At the PBEsol+DMFT level, La2RuAlO6 (lanthanum ruthenium aluminum oxide) (R-3, rhombohedral) shows a largest persistent d-electron local moment in the paramagnet of 0.888 μ_B and a maximum short-time (τ = 0) d-shell moment of 1.367 μ_B.